Calculated properties

| Compound | Symmetry | Case | Method | Result |
|---|---|---|---|---|
| Pt2BaP3 | P21/c, #14 | - | r²SCAN | smallest phosphorus–phosphorus separation d_min 2.21 angstrom; first-neighbor distance r(Pt–P) 2.31 angstrom; first-neighbor distance r(Ba–P) 3.14 angstrom |
| Sr3B2S6 | C2/c, #15 | Mn substitutional on Sr, 8f (0.16, 0.49, 0.59) | r2SCAN with HSE06 band edges | zero-phonon line (ZPL) for hole capture at q = -1 2.38 eV; structural relaxation energy after a defect of charge -1 captures a hole 1.09 eV; mean energy of the phonons coupled to hole capture by a centre of charge -1 49 meV; lower bound on the Huang–Rhys factor S for hole capture in charge state -1 22.3; classical barrier for nonradiative hole capture in charge state -1 0.38 eV; free-to-bound emission peak (radiative hole capture, initial q = -1) 1.29 eV |